| crystal | symmetry | system | functional | remark | ²³Na isotropic hyperfine coupling constant [MHz] | b(²³Na) [A∥ = a + 2b] [MHz] |
|---|---|---|---|---|---|---|
| zinc-blende GaAs | F4̄3m | substitutional Na impurity at the Ga site (Na_Ga), charge -1, spin 1/2, about C3v symmetry, nucleus: Na with 4 As at 2.65 to 2.68 Å, part of the defect, 2.68 Å from the atom with the most spin | DD-PBE0 on HSE06 geometries | the isotropic part lacks core polarization | 9.52 | 7.97 |